DFT results

amorphous InGaZnO4 of low density (5.53 g/cm³), O atom (bonded to 1 In, 1 Ga and 2 Zn; to 1 In, 1 Ga and 1 Zn without the defect; 2.24 Å from the defect) at an O vacancy holding one H (charge +1; as H on metal; the missing O was bonded to 1 Ga and 2 Zn; nearest metals Ga at 1.7 Å, Zn at 1.8 Å, Zn at 2.4 Å, Zn at 3.3 Å and Zn at 3.4 Å) by HSE06 on r²SCAN geometries (remark: such values missed their lab check; a learned potential made the glass) => quadrupole coupling C_Q of ¹⁷O -2.49 MHz